Task: estimate the r2SCAN meta-GGA result for the (02-21) facet of rhombohedral W₄Tc (R-3m).
Answer: workfunction 4.2 eV

Q: What does r2SCAN meta-GGA give for trigonal Mn₂Fe₃Ga (P-3m1)?
A: The maximum atomic magnetic moment μ_max is 2.83 μB, the spontaneous magnetization is 0.00 T, the unsigned degree of spin polarisation at E_F is 0.00 % and the E(lowest non-FM order) − E(FM) is -59 meV per magnetic atom.

Q: What does r2SCAN+rVV10 give for monoclinic FeCoRhSbAs₄ (Cc)?
A: The formation energy per atom is -0.2 eV/atom.

Q: What does r2SCAN+U give for Li2MnVO4F (Pnma)?
A: The density ρ is 3.28 g/cm³ and the decomposition energy ΔE_d (compound minus competing phases) is 43 meV atom⁻¹.